non-crystalline In–Ga–Zn oxide with [In]:[Ga]:[Zn] = 2:3:1, In atom (neighbours O at 2.06, 2.13, 2.14, 2.19, 2.26 and 2.53 Å; nearest metal Ga at 3.07 Å; 4.97 Å from the defect) at an O vacancy holding one H (charge 0; as H on metal; the missing O was bonded to 2 In and 2 Ga; nearest metals In at 1.7 Å, Zn at 1.8 Å, Ga at 2.2 Å, Ga at 3.2 Å and Ga at 3.6 Å); r²SCAN (remark: a learned potential made the glass; it may ionize in a larger cell; this form is never the stable one in HSE06); s-orbital spin population in the atom's PAW sphere: 0.004 electrons; on-site p spin magnetisation within the PAW radius: 0.001 electrons; local d spin magnetization in the PAW sphere: 0.000 electrons
Ca2Pt2Cd (space group No. 71), r2SCAN-optimized geometry with lattice parameters a < b < c; LAK + Boltzmann transport with a constant mean free path (remark: the same calculation in r2SCAN missed its lab check); effective carrier density derived from the magnitude of the averaged Hall coefficient at 295 K: 4.28 ×10²² cm⁻³; ratio of Hall mobility to mean free path (in nm) at 295 K: 0.993 cm2/V·s
non-crystalline In–Ga–Zn oxide with [In]:[Ga]:[Zn] = 5:1:6, O atom (bonded to 2 In, 1 Ga and 1 Zn; 2.86 Å from the defect) at an O vacancy holding two H (charge 0; as two H on metals; the missing O was bonded to 1 In, 1 Ga and 1 Zn; nearest metals Zn at 1.9 Å, Ga at 1.9 Å, In at 2.3 Å, Zn at 3.4 Å and Zn at 3.5 Å); HSE06 on r2SCAN geometries (remark: such values missed their lab check; a learned potential made the glass); ¹⁷O quadrupole coupling C_Q (eQV_zz/h): 2.94 MHz
gas-phase dissociative electron attachment e⁻ + RuMeF3 → RuF3 + CH3⁻; r2SCAN-D4//ωB97X-D3(BJ) (remark: not checked against measurements; a ground state's spin is unsure); 0 K thermochemical threshold energy: 2.26 eV
an adlayer of chd on Ru(10-11), 1.59 nm² cell, chd: 1,3-cyclohexadiene; rev-vdW-DF2 (remark: at best metastable in rev-vdW-DF2); WF at 0.6 per nm²: 4.50 eV; q_Bader per adsorbate (average, 0.6 nm⁻²): -0.44 e; WF at 2.5 per nm²: 3.66 eV; q_Bader per adsorbate (average, 2.5 nm⁻²): -0.49 e
Rh2Sb (space group No. 62), r2SCAN-relaxed structure, b < a < c; HSE; ρλ along the a axis at constant λ: 30.1 ×10⁻¹⁶ Ω m²; (ρ₀λ)_b, constant mean free path: 23.7 ×10⁻¹⁶ Ω m²; ρ₀λ product along c (constant mean free path approximation): 20.1 ×10⁻¹⁶ Ω m²; ρλ product (constant mean free path, from the direction-averaged conductivity): 24.0 ×10⁻¹⁶ Ω m²
periclase (MgO), interstitial oxygen, charge +1, spin 1/2, about C2h symmetry, nucleus: O with 6 Mg at 2.09 to 2.17 Å, 2.43 Å from the atom with the most spin, mean of 2 alike; HSE; principal component of A(¹⁷O) with the smallest absolute value: 0.62 MHz; ¹⁷O principal hyperfine coupling constant (middle by magnitude): 0.73 MHz; ¹⁷O A-tensor eigenvalue of largest magnitude: -20.9 MHz; core-polarization contribution to the ¹⁷O isotropic hyperfine coupling constant: 5.82 MHz
clean molybdenum (110) surface, reaction [C2H5O]* + Mo(CO)6 → [C2H5O]Mo(CO)5* + CO at a full inhibitor layer of ethanol (bound by EtOH → C2H5O* + ½ H2; 5.9 per nm²), less one molecule per cell,, 1.54 nm² periodic slab model; rev-vdW-DF2//r2SCAN+rVV10 (remark: not checked against measurements; a structure isn't fully relaxed; from a constrained structure, not a true saddle; other bonds change too; the reference layer relaxed to a lower form; the true top may be higher); transition-state energy relative to the separated reactants: 1.13 eV; reaction barrier from the adsorbed state: 4.09 eV
CH3C(C)CCH2 adsorbed on Ru/Si-terminated CsCl-type RuSi(110); r2SCAN+rVV10//rev-vdW-DF2 (remark: the same calculation in rev-vdW-DF2 missed its lab check); formation energy w.r.t. CH4(g) + H2(g): 5.86 eV
non-crystalline In–Ga–Zn oxide with [In]:[Ga]:[Zn] = 2:1:1, Ga atom (bonded to 4 O at 1.80 to 1.89 Å), defect-free quenched configuration #4; HSE06 on r2SCAN geometries (remark: such values missed their lab check; a learned potential made the glass); ⁷¹Ga quadrupolar coupling constant C_Q: -19.8 MHz
transition state for the gas-phase silylation reaction Rh(CH2CHCH2)3 + SiH4 → Rh(CH2CHCH2)2(SiH3) + CH3CHCH2, on the singlet potential energy surface; ωB97X-D3(BJ); r(Rh–C) for the bond being broken: 2.19 Å; MBO(Rh–C) for the breaking bond: 1.51; r(H–Si) for the bond being broken: 2.21 Å; MBO(H–Si) for the breaking bond: 0.18; length of the forming Rh–Si bond: 2.33 Å; MBO(Rh···Si) for the bond being formed: 0.77
SiC (space group No. 186), polytype 4H, balanced biaxial tensile strain parallel to (10-10), thickness free to relax; RPBE; mean in-plane Cauchy stress at a biaxial strain of 12%: 38.0 GPa; mean in-plane Cauchy stress at a biaxial strain of 14%: 40.1 GPa